| compound | space group | theory | energy of mixing from Mg5ZnO6 and Cd5ZnO6 in the P-4m2 structure [meV/atom] |
|---|---|---|---|
| ZnCd3Mg2O6 | C2, no. 5 | mBEEF | 8.233 |